First-principles data

We ran DFT-r2SCAN on the (10-2) surface of NaAg7Ga8O16 (P1) and found that its surface energy is 1.01 J m-2.

We ran DFT-r2SCAN on the triclinic Pd$_{13}$Se$_2$ (11$\bar{2}$) surface (P$\bar{1}$) and found that its surface energy is 1.19 J m-2.

We ran r2SCAN+rVV10 on the tetragonal Pb$_3$Si (211) surface (P$\bar{4}$m2) (remark: perhaps lowered by a distortion) and found that its surface energy is 0.38 J m-2.

When the orthorhombic Ta$_6$Mo$_5$Ni (123) surface (Immm) (treated as non-magnetic) is calculated with DFT-r2SCAN, the surface energy is 2.84 J m-2.